Computed values

When Rb2AuI in Fm-3m is calculated with SevenNet-l3i5 (machine-learned potential), the longitudinal sound velocity vl (polycrystalline) is 2.007 km/s, the shear sound speed (polycrystalline) is 0.909 km/s and the Debye temperature from elastic constants is 87.76 K. When rhombohedral NiWF6 (nickel tungsten fluoride) in R-3 is calculated with DFT-LDA, the average volume per atom is 11.1 Å³/atom. When tetragonal ordered Sr0.5Ca0.5RuSi0.75Ge0.25 in I4mm is calculated with PET-OMAD-S (machine-learned potential), the VRH shear modulus G is 38.18 GPa, the modulus of elasticity (Hill average) is 92.81 GPa, the maximum phonon frequency at Γ (simulation cell) is 377.2 cm-1, the SrCaRu2Ge2–SrCaRu2Si2 mixing energy (P4mm endmembers as reference) is -4.256 meV/atom, the Poisson's ratio (Hill) is 0.215 and the longitudinal sound velocity vl (polycrystalline) is 4.404 km/s. When monoclinic Pd-Al compound PdAl3 in P21/m is calculated with HSE06 hybrid DFT, the calculated E_gap is 0.00 eV. We ran MACE-MPA-0+D3(BJ) (machine-learned potential) on orthorhombic AsBi3Ga3In in Amm2 ((001) plane strained biaxially by +0.5%) and found that its average volume per atom is 30.8 Å³/atom. We ran r2SCAN meta-GGA on tetragonal gallium(III) selenide in I41md ((001) plane strained biaxially by +2.4%) and found that its low-frequency dielectric constant is 8.0. When tetragonal Mg-Zr compound MgZr3 in I4/mmm is calculated with PET-MAD-S 1.6 (machine-learned potential) (remark: without LO-TO splitting), the top zone-centre optical mode is 245 cm-1. We ran r2SCAN meta-GGA on trigonal Al2As2InP in P3m1 (+2% strain applied along the [0001] axis) and found that its frequency of the lowest Γ-point optical mode (negative values denote imaginary frequencies) is 54.82 cm-1, its orientation-averaged phonon thermal conductivity at room temperature is 21.44 W/(m K), its in-plane (⊥ c) lattice thermal conductivity at room temperature is 25.30 W/(m K), its lattice thermal conductivity in the c direction at room temperature is 13.72 W/(m K) and its directionally averaged lattice thermal conductivity at room temperature without isotope scattering is 21.47 W/(m K). We ran r2SCAN meta-GGA on monoclinic Ca3IrC4 (calcium iridium carbide) in C2/m and found that its mean density of states in a window of roughly ±0.2 eV centred on EF is 0.231 states/eV per atom. We ran PET-OMat-S (machine-learned potential) on cubic Ti-Mo compound TiMo3 in Fm-3m and found that its heat of formation is -0.11 eV atom⁻¹. We ran evGW0@r²SCAN on CsK4CuO2S in P4/mmm (on the lattice of RbK4CuO2S) and found that its calculated min. direct gap is 2.946 eV. When orthorhombic WTiMo2Te8 (tungsten titanium molybdenum telluride) in Pmm2 (at p = 2 GPa) is calculated with rVV10, the calculated E_gap is 0.00 eV.